Simulation summary

Task: estimate the r2SCAN result for polar o-Hf₀.₂₅Zr₀.₇₅O₂ with 12.5% of the cations replaced by Ga and 3.12% of the O sites left vacant as compensation (stress-free, one quasi-random Zr21Hf7Ga4O62 cell, single domain, axis 1 the long one and 3 along the polarization as counted from fluorite) (remark: not checked against measurements; the polar phase is strongly distorted).
Answer: C44 65 GPa, C55 48 GPa and C66 74 GPa

Q: What does BEEF-vdW on rescaled rev-vdW-DF2 geometries give for Ir in place of one Si atom 0.6 Å below the Ni-terminated δ-Ni2Si(100) surface (axes b < a < c) (remark: the same calculation in rev-vdW-DF2 missed its lab check on pure metals; the clean slab may be magnetic)?
A: The substitution energy of Ir for Si relative to bulk Ir and bulk Si is 2.27 eV.

Q: What does r2SCAN give for the zinc–silicon complex (Zn(In)–Si(In)) in cubic diindium trioxide (charge 0, on the In site with 6 O at 2.13 to 2.23 Å) (remark: such values missed their lab check, which had only other elements)?
A: The In 3d initial-state CLS (binding-energy scale, perfect-crystal reference) of one atom at a distance of 3.8 Å from the defect centre is -0.02 eV, the In 3d initial-state CLS (binding-energy scale, perfect-crystal reference) of one atom at a distance of 4.4 Å from the defect centre is -0.11 eV, the In 3d initial-state CLS (binding-energy scale, perfect-crystal reference) of one atom at a distance of 4.6 Å from the defect centre is -0.23 eV and the In 3d initial-state CLS (binding-energy scale, perfect-crystal reference) of one atom at a distance of 5.7 Å from the defect centre is 0.36 eV.

Q: What does HSE06 on r2SCAN geometries give for an O atom (bonded to 2 Ga and 1 Zn; 3.08 Å from the defect) at an O vacancy holding one H (charge +1; as H on metal; the missing O was bonded to 3 Ga; nearest metals Ga at 1.7 Å, Ga at 2.3 Å, Ga at 2.5 Å, Ga at 2.9 Å and Ga at 3.3 Å) in amorphous gallium-zinc oxide (5:1 Ga:Zn) (remark: such values missed their lab check; a learned potential made the glass)?
A: The C_Q(¹⁷O) is 6.20 MHz.